Calculated properties

In2Ga3AuBi6 [P3m1, #156] by PBE+D3(BJ) (remark: doubtful: it includes the strain energy of another functional's geometry) → formation energy from the elements 0.16 eV atom⁻¹
ScHf2V [Pmm2, #25] by PBE → unit cell dimension a 3.215 Å, lattice parameter b 4.784 Å, unit cell dimension c 5.380 Å, mass density 9.087 g cm⁻³, mean nearest-neighbour distance 2.987 Å
Ge, two-dimensional (2D) nanosheet by PBE+D3(BJ) (remark: without LO-TO splitting) → highest Γ-point phonon frequency 317 1/cm
TiNiSi2 [Pmn21], +1.6% biaxial strain in the (001) plane by CHGNet 0.3.0 (machine-learned potential) → mean atomic volume 13.3 Å³ per atom
SnSi2O6 [C222, #21], +3% equibiaxial strain in (100) by MACE-MPA-0 (machine-learned potential) → strain energy per atom 11.43 meV per atom, mean biaxial stress (tension positive) 3.634 GPa
ordered Ga0.75Al0.25N [P-43m, #215], +1.6% equibiaxial strain in (001), other strain components zero by GLLB-SC → computed electronic band gap 3.47 eV; vs experiment: Ga0.75Al0.25N (alloy, amorphous): optical gap = 4.1 eV (film, from transmission cutoff near 300 nm, UV-visible transmission)
Sr2ZnN2 [I4/mmm] by PET-MAD-S 1.6 (machine-learned potential) → lowest optical-branch frequency at the BZ center (negative for an imaginary mode) 119.7 1/cm
RbKFe2F6 [P4/mmm] by PBE+U → mean atomic volume 14.9 Å³ per atom
NbReSe2Te2 [P3m1, #156] by vdW-DF-cx → net magnetic moment μ 0.00 μ_B/atom
La2Zr2O7 [Fd-3m], -2.4% uniaxial strain along [001] by LDA → effective mass of electrons 0.86 m_0
Zr3N2 [R-3c, #167], sheared by +1.2% between the [0001] and [1-100] axes by PBE → density of states N(E) averaged over approximately E_F ± 0.2 eV 0.423 states/eV per atom, strain energy per atom 0.769 meV per atom, shearing stress 1.392 GPa
In2GaAsSb2 [P3m1, #156], -1% uniaxial deformation along [1-100] by PBE → strain energy per atom 0.445 meV per atom, uniaxial tensile stress (negative in compression) -0.530 GPa
LiBr [F-43m, #216] by SevenNet-0 (machine-learned potential) → polycrystalline longitudinal sound velocity 3.441 km/s, transverse sound velocity v_t of the polycrystalline aggregate 1.752 km/s, Debye temperature from elastic wave velocities 197.0 K; vs experiment: LiBr (Fm-3m): Debye temperature = 340 K (from measurements near half the Debye temperature); LiBr (rock salt, Fm-3m): longitudinal speed of sound = 3.624 km/s (295 K, Hill average of single-crystal elastic constants, ultrasonic pulse), transverse speed of sound = 2.083 km/s (295 K, Hill average of single-crystal elastic constants, ultrasonic pulse)
Yb2RbTlS2Se2 [R3m, #160], -2.4% equibiaxial strain in (0001) by PBEsol → unit cell dimension a 3.943 Å, unit cell dimension c 45.61 Å, mass density 6.958 g cm⁻³, mean nearest-neighbour distance 2.844 Å, minimum first-shell distance around Tl 3.088 Å, longest center-to-vertex distance in the Tl coordination polyhedron 3.124 Å
Na2LiS3 [Amm2, #38], +2% equibiaxial strain in (001) by PBEsol → longest center-to-vertex distance in the S coordination polyhedron 2.155 Å, strain component in the direction normal to (001) -1.288 %
ordered In0.5Al0.5P0.5As0.5 [R3m, #160] by PBE → mean atomic volume 24.9 Å³ per atom
LiBiI4 [Imma], +1% biaxial strain in the (001) plane, other dimensions held by HSE06@PBE → computed electronic band gap 2.32 eV
K2NiTe2O6 [R-3m, #166] by PBE+U → largest local spin magnetic moment μ_spin 1.800 Bohr magnetons
Fe2CoPt2Ru3 [Pmm2] by PW91 → net magnetic moment μ 0.74 μ_B/atom
NiClI, sheet by r2SCAN → net magnetic moment μ 0.67 μ_B/atom
Pb2NbZrO6 [P4/mmm, #123], +2% equibiaxial strain in (001), other strain components zero by PBE → density of states N(E) averaged over approximately E_F ± 0.2 eV 0.388 states/eV per atom, strain energy per atom 12.95 meV per atom, mean biaxial stress (tension positive) 6.781 GPa
Ga2AlSbAs2 [P3m1], -3% uniaxial strain along [11-20], other dimensions held by PBE → strain energy per atom 7.564 meV per atom, uniaxial tensile stress (negative in compression) -3.294 GPa
PbCaZr2O6 [P4/mmm, #123] by MACE-MPA-0 (machine-learned potential) → mean atomic volume 14.6 Å³ per atom
monoclinic Ga2O3, +2% equibiaxial strain in (100), other strain components zero by PBEsol → mean nearest-neighbour distance 1.887 Å, minimum first-shell distance around Ga 1.860 Å, longest center-to-vertex distance in the Ga coordination polyhedron 2.129 Å